compound & space group & system & functional & remark & result \\
\hline
N$_{3}$Nb$_{2}$Ta & P$\bar{6}$m2 & point defect V$_\text{Ta}$ (q = 0), supercell of 24 atoms & DFT (PBEsol) & - & density of states within about 0.4 eV of the Fermi level 0.284 states/eV per atom \\
HfO$_{6}$RuSr$_{2}$ & I4/m & point defect V$_\text{O}$ (q = 0) (6-fold site), supercell of 30 atoms & DFT (PBEsol) & doubtful & density of states within about 0.4 eV of the Fermi level 0.356 states/eV per atom; net spin moment of the cell 5.999 μB; largest spin moment on one atom 1.674 μB \\
AgAs$_{4}$Cu$_{3}$S$_{4}$ & Pm & point defect V$_\text{As}$ (q = 0) (site 2 of 4), supercell of 24 atoms & DFT (PBE) & - & density of states within about 0.4 eV of the Fermi level 0.232 states/eV per atom \\
FeMn & Pm-3m & - & DFT (PBEsol) & - & density of states within about 0.4 eV of the Fermi level 1.289 states/eV per atom; spin polarisation near the Fermi level 51.58 %; largest spin moment on one atom 1.713 μB \\
rocksalt indium mononitride & - & - & PW91 & doubtful & density of states within about 0.4 eV of the Fermi level 0.038 states/eV per atom \\
cubic antiperovskite AuCa$_{3}$N & - & point defect C$_\text{N}$, 25% C doping & DFT (PBEsol) & - & density of states within about 0.4 eV of the Fermi level 0.554 states/eV per atom \\
Mo$_{5}$Ta$_{3}$ & Im$\bar{3}$m & - & DFT-LDA & - & density of states within about 0.4 eV of the Fermi level 0.543 states/eV per atom; highest zone-centre vibration of the computed cell 254.1 cm⁻¹; energy of mixing from Mo and Ta in the Im-3m structure -158.6 meV/atom \\
rocksalt zirconium(III) nitride & - & - & DFT (PBE) & - & density of states within about 0.4 eV of the Fermi level 0.308 states/eV per atom \\